DFT results

With PBEsol ΔSCF on r2SCAN geometries, we obtain for the complex formed by the O vacancy and a Zr substitutional on Sc in C-type scandium oxide (charge -1, on the Sc site with 6 O at 2.08 to 2.16 Å, atom: Sc with 5 O at 2.05 to 2.27 Å, 2.1 Å from the defect) (remark: such values missed their lab check, which had only other elements; less sure, as charge may have moved towards the hole) a Sc 2p core-level shift relative to the same site in the perfect crystal of -2.04 eV and a Sc 2p XPS chemical shift vs. the mean of all scandium sites in the defect-free crystal of -2.06 eV.